Calculated properties

an isolated pair of neutral Mn and I atoms, lowest electronic state found, spin-unrestricted by scalar-relativistic r²SCAN → twice the total spin projection (2S_z) at 2.2 Å 6
model SiOCH: methylated a-SiO$_{2}$, 2.8 Si-CH$_{3}$ nm⁻², 1.4 OH nm⁻², reaction O-H* + GeH4 → O-GeH3* + H2, cell footprint 1.45 nm² by HSE06-D3(BJ)//r²SCAN+rVV10 (remark: r2SCAN+rVV10 missed its lab check on barriers; one patch of a glass that a learned potential made; the slab may have a lower form) → E$_{a}$ from the adsorbed state 2.13 eV, E$_{TS}$ relative to the separated reactants 1.73 eV